compound & space group & case & functional & remark & result \\
\hline
Lu-doped wurtzite Al₀.₆₇Sc₀.₃₃N with Lu on 4.17% of cation sites & - & stress-free, one quasi-random Al30Sc16Lu2N48 cell, lowest unconstrained path found for polarization reversal in 48 formula units & GGA-PBEsol & not checked against measurements & switching barrier Eb 55.6 meV per formula unit \\
amorphous TiO₂ surface bearing 4.1 OH groups per nm² & - & reaction O-H* + Hf(NMe2)4 → O-Hf(NMe2)3* + HNMe2 (Hf(NMe2)4 = tetrakis(dimethylamido)hafnium) at a full inhibitor layer of acetic acid (bound by AcOH + OH* → C2H3O2* + H2O; 4.1 per nm²), less one molecule per cell,, 1.46 nm² cell, gas at 10 Pa & transition-state theory on optB88-vdW//r2SCAN+rVV10 & not checked against measurements; from a constrained structure, not a true saddle; one patch of a glass that a learned potential made; with estimated vibrations & base-10 logarithm of the reverse rate coefficient in s⁻¹ at 250 °C 2.7; log10 of the reaction probability at 250 °C 0.0 \\
MgO & Fm-3m & N on O's site next to interstitial H, charge 0, C3v symmetry, local vibrational mode: the 2nd highest of 2, a bend or wag of H across its bond to N, 2-fold degenerate & r2SCAN meta-GGA & - & harmonic frequency shift on replacing the defect's hydrogen with deuterium -325.6 cm^-1; ν(H)/ν(D) (harmonic, H → D at the defect) 1.372 \\
germanium-doped wurtzite Al₀.₇₅Sc₀.₂₅N (6.25% of the cation sites) with 2.08% compensating cation vacancies & - & stress-free, one quasi-random Al32Sc12Ge3N48 cell & GGA-PBEsol & - & open-circuit longitudinal sound velocity along the c axis 8.65 km/s \\
NiSi₂ & Fm-3m, No. 225 & random distribution of silicon vacancies, 5.8 per 100 lattice sites, or 9% of the Si sites & GGA-PBEsol & - & minimum Ni–Ni nearest-neighbor distance 3.50 Å; smallest separation between any nickel atom and its nearest silicon neighbour 2.23 Å; minimum Si–Si nearest-neighbor distance 2.58 Å \\
β-Si₃N₄(0001) with surface group densities of 6.0 nm⁻² (OH) and 6.0 nm⁻² (NH) & - & reaction Ru(tmm)(CO)3 → Ru(tmm)(CO)2* + CO (Ru(tmm)(CO)3 = tricarbonyl(trimethylenemethane)ruthenium) at a full inhibitor layer of bis(dimethylamino)dimethylsilane (bound by SiMe2(NMe2)2 + H* → SiC4H12N* + C2H7N; 2.0 per nm²), 1.50 nm² cell, gas at 10 Pa & transition-state theory on ωB97M-V//r2SCAN+rVV10 & not checked against measurements; from a constrained structure, not a true saddle; the final products' energy is unknown; the slab has a lower form; with estimated vibrations & log10 of the net turnover frequency in s⁻¹ at 150 °C, neglecting competing reactions -35.4; log10 of the net turnover frequency in s⁻¹ at 250 °C, neglecting competing reactions -28.7; log10 of the net turnover frequency in s⁻¹ at 350 °C, neglecting competing reactions -24.1 \\
AlH(N(CH₃)₃) adsorbed at the Al/Sc-terminated (111) face of Al₃Sc & - & - & rev-vdW-DF2 & - & shortest aluminum-aluminum bond from adsorbate to surface 2.56 Å; shortest adsorbate-to-substrate Al–Sc bond distance 2.65 Å; shortest adsorbate-to-substrate H–Sc bond distance 2.13 Å; intramolecular Al–N bond length of the adsorbed species 2.01 Å; intramolecular C–N bond length of the adsorbed species 1.49 Å; intramolecular Al–H bond length of the adsorbed species 1.68 Å \\
amorphous Al2O3 with 7.2 OH per nm² & - & reaction C6H4N3* + H2 → benzotriazole + H* at a full inhibitor layer of benzotriazole (bound by benzotriazole + OH* → C6H4N3* + H2O; 3.6 per nm²), 1.11 nm² cell, gas at 10 Pa & transition-state theory on HSE06-D3(BJ)//r2SCAN+rVV10 & r2SCAN+rVV10 missed its lab check on layers' densities and losses; includes a surface proton's move; one patch of a glass that a learned potential made; other bonds change too; the loss may only thin the layer; the slab has a lower form & log10 of the net turnover frequency in s⁻¹ at 150 °C, neglecting competing reactions -15.5; log10 of the net turnover frequency in s⁻¹ at 250 °C, neglecting competing reactions -12.0; log10 of the net turnover frequency in s⁻¹ at 350 °C, neglecting competing reactions -9.7; log10 of the net turnover frequency in s⁻¹ at 450 °C, neglecting competing reactions -8.0 \\